First-principles data

MACE-MPA-0 (machine-learned potential) predicts that Cr at the Si position in Cu<sub>2</sub>MgS<sub>4</sub>Si (space group Pmn2<sub>1</sub>) (substitution level 1/4) has an energy of substitution of 0.76 eV.

rev-vdW-DF2 predicts that Sb at the Te position (site 3 of 3) in Mo<sub>2</sub>S<sub>5</sub>Te<sub>3</sub>W<sub>2</sub> (space group P3m1) (substitution level 1/9) has an energy of substitution of 0.91 eV.

rVV10 gives Zn at the Ga position (site 1 of 3) in Ga<sub>3</sub>InS<sub>4</sub> (space group R3m) (substitution level 1/12) an energy of substitution of 0.60 eV.

DFT-PBEsol predicts that Ge at the Si position (site 2 of 3) in Ir<sub>3</sub>RuSi<sub>4</sub>Y<sub>2</sub> (space group P-4m2) (substitution level 1/16) has an energy of substitution of 0.71 eV.

DFT-PBEsol predicts that Pb at the As position in lautite (AsCuS) (substitution level 1/16) has an energy of substitution of 0.19 eV.

DFT-r2SCAN gives Sr at the La position in a sheet of ILaTl (substitution level 1/8) (remark: doubtful: a reported test of magnetic order or of stability may not show what is said of it) an energy of substitution of 0.20 eV.

DFT-PBEsol gives Sc substituting for Y (15-fold site) in Y2Co12P7 (space group P-6) (1 in 4) an energy of substitution of -0.06 eV.

DFT-PBEsol predicts that Sn at the Mg position (next to 3 Mg, 1 Pd and 3 Rh) in Mg<sub>6</sub>PdRh<sub>2</sub> (space group P-3m1) (substitution level 1/24) has an energy of substitution of -0.41 eV.

DFT-PBEsol gives N at the O position in CaO<sub>6</sub>TeZr (space group P312) (substitution level 1/18) an energy of substitution of 5.02 eV.

DFT-PBEsol gives Se substituting for N (next to 3 Be and 1 P) in Be2PN3 (space group Cmc21) (1 in 18) (remark: doubtful: two programs disagree under PBEsol) an energy of substitution of 6.55 eV.

PET-OMat-S+D3(BJ) (machine-learned potential) predicts that Ba at the Sr position in BiLiSr (space group Pnma) (substitution level 1/8) has an energy of substitution of 0.13 eV.

DFT-r2SCAN predicts that Ge at the Hg position in coloradoite (HgTe) (substitution level 1/16) has an energy of substitution of 1.08 eV.

DFT-PBEsol predicts that In substituting for Si in chalcopyrite ZnSiAs2 (space group I-42d) (1 in 8) has an energy of substitution of 0.59 eV.

PET-OMat-S (machine-learned potential) gives Mo at the Zn position in kesterite-type Cu<sub>2</sub>GeS<sub>4</sub>Zn (substitution level 1/4) an energy of substitution of 2.36 eV.

r²SCAN+rVV10 predicts that Si at the Bi position in BiKO<sub>2</sub> (space group C2/c) (substitution level 1/8) has an energy of substitution of -2.79 eV.

DFT-HSE06 gives Ag at the Mg position in MgO<sub>6</sub>Sc<sub>2</sub>Sn (space group R3) (substitution level 1/4) (remark: doubtful: it includes the strain energy of another functional's geometry) an energy of substitution of 6.92 eV.

optB88-vdW predicts that Cr substituting for Mo in W2MoTe6 (space group P-6m2) (1 in 4) (remark: doubtful: it includes the strain energy of another functional's geometry) has an energy of substitution of 0.70 eV.

r²SCAN-L gives Ag at the Mg position (13-fold site) in Hf<sub>2</sub>Mg<sub>2</sub>Pt<sub>3</sub> (space group R3m) (substitution level 1/8) (remark: doubtful: it includes the strain energy of another functional's geometry) an energy of substitution of 1.12 eV.

AM05 predicts that Ca at the K position in CdK<sub>2</sub>O<sub>2</sub> (space group Pbcn) (substitution level 1/16) (remark: doubtful: it includes the strain energy of another functional's geometry) has an energy of substitution of -1.45 eV.

DFT-HSE06 predicts that Zn at the Mg position in BaInMgSr (space group F-43m) (substitution level 1/8) has an energy of substitution of -0.13 eV.

DFT-PBEsol gives the point defect I_Te in stannite-type SnHgCu2Te4 (substitution level 1/16) an energy of substitution of 0.06 eV.

PET-OMat-S (machine-learned potential) predicts that B at the N position in NSSc<sub>4</sub> (space group C2/m) (substitution level 1/6) has an energy of substitution of 3.03 eV.

DFT-HSE06 predicts that In substituting for Zn in Zr3Zn4Se (space group I4/mcm) (1 in 16) has an energy of substitution of 0.29 eV.

PET-OMat-S (machine-learned potential) predicts that Ge at the Al position (2-fold site) in Al<sub>3</sub>Rh (space group P4<sub>2</sub>/mnm) (substitution level 1/24) has an energy of substitution of 0.81 eV.

r²SCAN+D4 gives P at the Te position (site 5 of 5) in Cd<sub>4</sub>Hg<sub>2</sub>SeTe<sub>5</sub> (space group P3m1) (substitution level 1/15) an energy of substitution of 1.17 eV.

DFT (LDA) predicts that Au at the Zn position in Ca<sub>2</sub>Mg<sub>3</sub>Zn (space group R-3m) (substitution level 1/4) (remark: doubtful: it includes the strain energy of another functional's geometry) has an energy of substitution of -1.27 eV.

DFT-r2SCAN gives C at the N position in AgBrH<sub>3</sub>N (space group P2<sub>1</sub>/m) (substitution level 1/12) an energy of substitution of 2.57 eV.

PET-OMat-S+D3(BJ) (machine-learned potential) gives S at the As position (site 4 of 8) in Al<sub>3</sub>As<sub>8</sub>Ga<sub>2</sub>In<sub>3</sub> (space group Cm) (substitution level 1/24) an energy of substitution of -0.28 eV.

DFT-PBEsol gives Se at the Br position (2-fold site) in Br<sub>3</sub>PbTl (space group Cmcm) (substitution level 1/18) an energy of substitution of 2.25 eV.

HSE06+D3(BJ) predicts that Se substituting for Te (site 3 of 3) in Hf4S5Te3 (space group Pm) (1 in 6) has an energy of substitution of -0.78 eV.

PBEsol+D3(BJ) gives Ge at the O position in alpha-AgGaO<sub>2</sub> (space group R-3m) (substitution level 1/14) (remark: doubtful: it includes the strain energy of another functional's geometry) an energy of substitution of 6.37 eV.

DFT-HSE06 gives Sb at the Sn position in GeSnV<sub>6</sub> (space group Pm-3) (substitution level 1/4) an energy of substitution of -0.96 eV.